Compound; System; Functional; Remark; VDE (rearranged anion) [eV]
gaseous Co(CO)(NO)(NCMe); name: (acetonitrile)(carbonyl)(nitrosyl)cobalt; ωB97M-V//ωB97X-D3(BJ); "not checked against measurements; spin-contaminated"; 2.00